First-principles data

1. BaIn6Al2 (P4/mmm): AM05 (remark: doubtful: it includes the strain energy of another functional's geometry) heat of formation -0.08 eV per atom
2. Ca2TaPt4Si3 (P-4m2): HSE06 heat of formation -0.94 eV per atom
3. HfZr3Sb2As2 (P3m1): PBEsol heat of formation -1.00 eV per atom
4. LaRu3B2 (P6/mmm): HSE06 (remark: doubtful: it includes the strain energy of another functional's geometry) heat of formation -0.52 eV per atom
5. Mn2IrCo2NiAl2 (Imma): PBEsol heat of formation -0.38 eV per atom
6. Bi3SbSeTe5 (R3m): mBEEF (remark: doubtful: it includes the strain energy of another functional's geometry) heat of formation -0.19 eV per atom
7. NbV3CN3 (P3m1): PET-OMat-S (machine-learned potential) heat of formation -0.87 eV per atom
8. ScNb3Co8 (R3m): HSE06 (remark: doubtful: it includes the strain energy of another functional's geometry) heat of formation 0.38 eV per atom
9. CSe2 (P63/mmc): HSE06 (remark: doubtful: it includes the strain energy of another functional's geometry) heat of formation 1.83 eV per atom
10. Hf2NbSn (Cmcm): HSE06 heat of formation -0.31 eV per atom
11. δ-AuSn (P63/mmc): optB88-vdW heat of formation -0.09 eV per atom; vs expt.: formation enthalpy = -30.1 kJ/mol, or -0.156 eV/atom (NiAs type, 298 K)
12. Hg5S2SeTe2 (C2/m): PBEsol heat of formation -0.06 eV per atom
13. CaPtO3 (P63/mmc): r2SCAN heat of formation -1.53 eV per atom
14. YTiAu6 (Pmm2): PBEsol heat of formation -0.54 eV per atom
15. TaNbTe4 (R3m): LDA heat of formation -0.39 eV per atom
16. Ca2LaSbO6 (P21/c): MACE-MPA-0 (machine-learned potential) heat of formation -2.80 eV per atom
17. LiTmNiSn (F-43m): PBEsol heat of formation -0.52 eV per atom
18. Pt2PdMn3 (P3m1), spins ferromagnetic: rev-vdW-DF2 (remark: doubtful: it includes the strain energy of another functional's geometry) heat of formation 0.05 eV per atom
19. Tl2PbBr4 (C2/m): r2SCAN heat of formation -1.12 eV per atom
20. AgCu2Sn4 (C2/m): optPBE-vdW (remark: doubtful: it includes the strain energy of another functional's geometry) heat of formation 0.06 eV per atom
21. ZnSc2O (R-3m): r2SCAN heat of formation -1.70 eV per atom
22. ZrMnSb (P4/nmm): PBEsol heat of formation -0.42 eV per atom
23. Mg6Pt8ZnCd (Cmmm): PBEsol heat of formation -0.73 eV per atom
24. Zr3Co2Cu (Cmmm): LDA (remark: doubtful: it includes the strain energy of another functional's geometry) heat of formation -0.26 eV per atom